DFT results

With r2SCAN, we obtain for the (11-20) surface of ordered Mg0.4Zn0.6S0.2Se0.8 (space group R3m, No. 160) (film 6.0 angstroms in thickness) an electron affinity of 3.24 eV.
With r2SCAN, we obtain for Y2AsTe (space group C2/m, No. 12) a volume of 27.0 Å³/atom.
With HSE06, we obtain for the point defect Ni_Pd in Pd6S (space group P-31c, No. 163) (substitution level 1/36) (remark: doubtful: it includes the strain energy of another functional's geometry) a substitution energy of 0.49 eV.
Calculations on the neutral point defect Pt_Se (site 2 of 3) in Pt3TeS2Se3 (space group P3m1, No. 156) (supercell of 36 atoms) with r2SCAN+D3(BJ) yield a density of states within about 0.4 eV of the Fermi level of 0.210 states/eV per atom.
Calculations on SrPd3CuAg (space group P63/mmc) with BEEF-vdW yield a formation energy of -0.36 eV/atom.
Calculations on ordered Hf0.5Ti0.5SSe (space group P3m1, No. 156) with PBE0-1/3 yield a theoretical widest gap near the Fermi level of 1.930 eV and a theoretical gap between filled and empty levels of 1.930 eV.
With HSE06, we obtain for the (100) surface of BaPtNiAl5 (space group Imm2) (8.2 Å film) a theoretical band gap of 0.00 eV.
With PBEsol, we obtain for ordered Cd0.25Zn0.5Hg0.25S0.75Se0.25 (space group P1, No. 1) a mean distance from Hg to its 4 nearest neighbours of 2.567 Å.
With rVV10, we obtain for the (110) surface of ScCu2Al (space group Fm-3m, No. 225) (film 6.5 angstroms in thickness) a work function of 4.13 eV.
With r2SCAN+SOC, we obtain for the (010) surface of Sc4AsTe4 (space group C2/m, No. 12) (film 8.0 angstroms in thickness) a work function of 4.01 eV.
Calculations on ordered W0.8Mo0.2C (space group P-6m2, No. 187) with optB88-vdW yield a formation energy of -0.25 eV/atom.
Calculations on LaPt2Ge (space group Cmcm, No. 63) with PBEsol yield a lowest optical phonon at the zone centre (negative if imaginary) of 55.59 cm⁻¹.
Calculations on the point defect Ga_Si (site 4 of 7) in ordered Sn0.1Ge0.2Si0.7 (space group Imm2, No. 44) (substitution level 1/35) with r2SCAN+rVV10 (remark: doubtful) yield a substitution energy of 0.26 eV.
With r2SCAN, we obtain for Pt substituting for Ir in CrIr3 (space group Pm-3m) (1 in 24) a density of states within about 0.4 eV of the Fermi level of 0.679 states/eV per atom, a spin polarisation near the Fermi level of 36.13 %, a net spin moment of the cell of 11.46 μB and a largest spin moment on one atom of 2.427 μB.
Calculations on the (11-20) surface of SrCuO6I (space group P312, No. 149) (film 7.7 angstroms in thickness) with r2SCAN+D4 yield a magnetic moment of 0.07 μB/atom.
With ωB97X, we obtain for RaSrBr4 (space group R-3m, No. 166) a theoretical widest gap near the Fermi level of 9.294 eV and a theoretical gap between filled and empty levels of 9.294 eV.